Q: What does PBEsol+D3(BJ) give for ordered Cd0.5Zn0.5Te (P-4m2, #115) ([001] axis strained uniaxially by +1.6%)?
A: The effective mass of electrons is 0.08 m₀.

Q: What does r2SCAN give for Pb3GaPO7 (P63mc, #186)?
A: The effective mass of electrons is 0.62 m₀.

Task: estimate the PBEsol result for In2GaAlO6 (Cm) (-3% uniaxial strain along [010], other dimensions held).
Answer: effective mass of electrons 0.22 m₀

Q: What does PBE give for ScPb2NbO6 (Pmm2, #25) (remark: doubtful)?
A: The effective mass of electrons is 0.94 m₀.

Task: estimate the PBE+D3(BJ) result for ordered BiSbS1.5Te1.5 (Cm, #8) ((010)-plane biaxial strain: +2%).
Answer: effective mass of electrons 0.18 m₀

Task: estimate the PBE result for Mg2SnGeO6 (R3).
Answer: effective mass of electrons 0.27 m₀

Task: estimate the mBJ result for HfSnO4 (P-4m2, #115).
Answer: effective mass of electrons 0.38 m₀

Q: What does GLLB-SC give for ordered W0.25Mo0.75S1.5Se0.5 (Pm, #6) (+1% strain along the [010] axis, no transverse cell relaxation)?
A: The effective mass of electrons is 0.67 m₀.